First-principles data

[r2SCAN ΔSCF on r2SCAN+rVV10 geometries] bare Ge(100), with buckled dimers (p(2×2)), surface Ge atom (bonded to 3 Ge, and to S of the adsorbate; 0.6 Å below the adsorbate-free surface's top heavy atom) beside intact adsorbed EtSH, coverage 0.78 per nm² (remark: its lab check passed, but had no case like this; a 3p hole stands in for the 3d one): binding energy E_b of the germanium 3d5/2 level with respect to the vacuum level of the surface without adsorbates (calibrated to one measured line) = 34.11 eV, Ge 3d5/2 core-level shift with respect to the substrate line = 0.31 eV, Ge 3d5/2 CLS in the initial-state approximation, relative to the substrate peak = 0.21 eV, final-state term of ΔE_B(Ge 3d5/2) relative to the substrate peak = 0.10 eV